Q: What does r2SCAN+U give for tetragonal Ag2 F6 Mn1 (space group P4₂/mnm)?
A: The mean Bader atomic volume of silver is 19.6 Å³, the mean Bader atomic volume of manganese is 6.4 Å³ and the mean Bader atomic volume of fluorine is 14.2 Å³.

Q: What does DFT-r2SCAN give for trigonal Ag1 F6 Mg1 (space group P3̄1c)?
A: The mean Bader atomic volume of silver is 10.8 Å³, the mean Bader atomic volume of magnesium is 4.6 Å³ and the mean Bader atomic volume of fluorine is 13.6 Å³.

Task: estimate the DFT-r2SCAN result for rhombohedral As1 Ba2 Rh6 Sn1 (space group R3̄).
Answer: mean Bader atomic volume of barium 25.9 Å³, mean Bader atomic volume of rhodium 19.6 Å³, mean Bader atomic volume of tin 23.1 Å³ and mean Bader atomic volume of arsenic 17.9 Å³

Task: estimate the DFT-r2SCAN result for orthorhombic Ga2 Mg1 Ni1 (space group Cmcm).
Answer: mean Bader atomic volume of magnesium 6.2 Å³, mean Bader atomic volume of nickel 17.7 Å³ and mean Bader atomic volume of gallium 18.5 Å³

Task: estimate the r2SCAN+U result for trigonal Ca1 Cl6 Na1 U1 (space group P3̄1c).
Answer: mean Bader atomic volume of sodium 10.2 Å³, mean Bader atomic volume of calcium 13.2 Å³, mean Bader atomic volume of uranium 21.9 Å³ and mean Bader atomic volume of chlorine 35.8 Å³

Task: estimate the r2SCAN+rVV10 result for triclinic C₂₈H₃₄N₄O₄ (space group P1̄).
Answer: mean Bader atomic volume of carbon 8.7 Å³, mean Bader atomic volume of hydrogen 6.7 Å³, mean Bader atomic volume of oxygen 13.8 Å³ and mean Bader atomic volume of nitrogen 15.6 Å³

Q: What does DFT-r2SCAN give for hexagonal Al3 Au1 Ca3 Sn2 (space group P6̄2m)?
A: The mean Bader atomic volume of calcium is 14.1 Å³, the mean Bader atomic volume of gold is 36.9 Å³, the mean Bader atomic volume of aluminum is 16.4 Å³ and the mean Bader atomic volume of tin is 39.4 Å³.

Task: estimate the DFT-r2SCAN result for orthorhombic Mo1 U2 (space group Fmmm).
Answer: mean Bader atomic volume of uranium 19.3 Å³ and mean Bader atomic volume of molybdenum 17.9 Å³

Q: What does r2SCAN+rVV10 give for monoclinic Ba4 P1 Sb1 (space group C2/c)?
A: The mean Bader atomic volume of barium is 37.9 Å³, the mean Bader atomic volume of antimony is 58.6 Å³ and the mean Bader atomic volume of phosphorus is 37.6 Å³.

Q: What does r2SCAN+U give for Li2MgFeF6 (space group P1)?
A: The mean Bader atomic volume of lithium is 3.0 Å³, the mean Bader atomic volume of magnesium is 4.5 Å³, the mean Bader atomic volume of iron is 9.6 Å³ and the mean Bader atomic volume of fluorine is 13.8 Å³.

Task: estimate the DFT-r2SCAN result for stillwellite-type barium borophosphate.
Answer: mean Bader atomic volume of barium 23.4 Å³, mean Bader atomic volume of boron 1.2 Å³, mean Bader atomic volume of phosphorus 2.8 Å³ and mean Bader atomic volume of oxygen 15.1 Å³

Q: What does DFT-r2SCAN give for tetragonal Ca1 Pd9 Ti2 (space group P4/mmm)?
A: The mean Bader atomic volume of calcium is 11.3 Å³, the mean Bader atomic volume of titanium is 9.6 Å³ and the mean Bader atomic volume of palladium is 17.3 Å³.

Q: What does DFT-r2SCAN give for monoclinic Pd8 Ti2 Zn1 (space group C2/m)?
A: The mean Bader atomic volume of titanium is 9.4 Å³, the mean Bader atomic volume of palladium is 16.7 Å³ and the mean Bader atomic volume of zinc is 11.9 Å³.

Task: estimate the DFT-r2SCAN result for tetragonal Hf1 Mo5 Nb4 (space group P4/mmm).
Answer: mean Bader atomic volume of hafnium 14.6 Å³, mean Bader atomic volume of niobium 15.1 Å³ and mean Bader atomic volume of molybdenum 18.9 Å³

Q: What does DFT-r2SCAN give for hexagonal Ag3 In4 (space group P6/mmm)?
A: The mean Bader atomic volume of silver is 19.7 Å³ and the mean Bader atomic volume of indium is 23.2 Å³.

Task: estimate the r2SCAN+U result for trigonal Cl6 In1 Pu1 Sr1 (space group P3̄1c).
Answer: mean Bader atomic volume of strontium 19.2 Å³, mean Bader atomic volume of indium 33.5 Å³, mean Bader atomic volume of plutonium 20.6 Å³ and mean Bader atomic volume of chlorine 37.5 Å³

Task: estimate the DFT-r2SCAN result for Ga5Al4 (space group I4/mmm).
Answer: mean Bader atomic volume of gallium 18.6 Å³ and mean Bader atomic volume of aluminum 14.3 Å³

Task: estimate the DFT-r2SCAN result for rhombohedral Ni2 Sn1 Sr1 (space group R3̄m).
Answer: mean Bader atomic volume of strontium 20.9 Å³, mean Bader atomic volume of nickel 18.9 Å³ and mean Bader atomic volume of tin 27.4 Å³

Q: What does DFT-r2SCAN give for monoclinic Cu3 S8 Tl3 V2 (space group C2)?
A: The mean Bader atomic volume of thallium is 31.6 Å³, the mean Bader atomic volume of copper is 13.2 Å³, the mean Bader atomic volume of vanadium is 9.3 Å³ and the mean Bader atomic volume of sulfur is 27.8 Å³.

Q: What does DFT-r2SCAN give for orthorhombic Al1 Ti6 Zn5 (space group Cmmm)?
A: The mean Bader atomic volume of titanium is 12.3 Å³, the mean Bader atomic volume of zinc is 18.2 Å³ and the mean Bader atomic volume of aluminum is 19.6 Å³.

Task: estimate the DFT-r2SCAN result for monoclinic Cd1 O2 Zn1 (space group Pc).
Answer: mean Bader atomic volume of cadmium 14.4 Å³, mean Bader atomic volume of zinc 10.6 Å³ and mean Bader atomic volume of oxygen 12.7 Å³

Task: estimate the DFT-r2SCAN result for trigonal O6 Rh1 Sr1 Te1 (space group P312).
Answer: mean Bader atomic volume of strontium 17.8 Å³, mean Bader atomic volume of rhodium 11.1 Å³, mean Bader atomic volume of tellurium 8.8 Å³ and mean Bader atomic volume of oxygen 14.9 Å³

Task: estimate the DFT-r2SCAN result for cubic Al1 Fe1 Ni1 V1 (space group F4̄3m).
Answer: mean Bader atomic volume of vanadium 9.8 Å³, mean Bader atomic volume of iron 16.1 Å³, mean Bader atomic volume of nickel 15.5 Å³ and mean Bader atomic volume of aluminum 5.9 Å³

Task: estimate the r2SCAN+rVV10 result for trigonal Ag1 Br6 Li1 Pd1 (space group P3̄1c).
Answer: mean Bader atomic volume of lithium 3.6 Å³, mean Bader atomic volume of silver 18.9 Å³, mean Bader atomic volume of palladium 14.4 Å³ and mean Bader atomic volume of bromine 31.3 Å³

Q: What does DFT-r2SCAN give for monoclinic Ga2 In1 Pt8 (space group C2/m)?
A: The mean Bader atomic volume of platinum is 17.3 Å³, the mean Bader atomic volume of indium is 13.5 Å³ and the mean Bader atomic volume of gallium is 10.0 Å³.

Q: What does r2SCAN+rVV10 give for orthorhombic Ni1 Pu2 Rb1 Se4 (space group Cmcm)?
A: The mean Bader atomic volume of rubidium is 26.4 Å³, the mean Bader atomic volume of nickel is 14.4 Å³, the mean Bader atomic volume of plutonium is 21.5 Å³ and the mean Bader atomic volume of selenium is 32.5 Å³.

Task: estimate the DFT-r2SCAN result for orthorhombic In3 Mg2 Rh1 (space group Pmma).
Answer: mean Bader atomic volume of magnesium 7.5 Å³, mean Bader atomic volume of rhodium 25.8 Å³ and mean Bader atomic volume of indium 28.5 Å³

Task: estimate the r2SCAN+rVV10 result for triclinic P1 Se3 Te1 Y1 (space group P1̄).
Answer: mean Bader atomic volume of yttrium 15.9 Å³, mean Bader atomic volume of phosphorus 15.6 Å³, mean Bader atomic volume of tellurium 38.3 Å³ and mean Bader atomic volume of selenium 31.9 Å³

Q: What does r2SCAN+rVV10 give for Al7Se10 (space group R32)?
A: The mean Bader atomic volume of aluminum is 6.6 Å³ and the mean Bader atomic volume of selenium is 37.9 Å³.

Q: What does DFT-r2SCAN give for rhombohedral Fe9 Hf2 Y1 (space group R3̄m)?
A: The mean Bader atomic volume of yttrium is 14.3 Å³, the mean Bader atomic volume of hafnium is 14.7 Å³ and the mean Bader atomic volume of iron is 14.4 Å³.

Q: What does DFT-r2SCAN give for orthorhombic Ce1 Pd1 Sn1 (space group Pnma)?
A: The mean Bader atomic volume of cerium is 22.0 Å³, the mean Bader atomic volume of palladium is 23.9 Å³ and the mean Bader atomic volume of tin is 25.4 Å³.

Task: estimate the DFT-r2SCAN result for LiSr2Ge3 (space group Fmmm).
Answer: mean Bader atomic volume of lithium 3.9 Å³, mean Bader atomic volume of strontium 21.0 Å³ and mean Bader atomic volume of germanium 34.6 Å³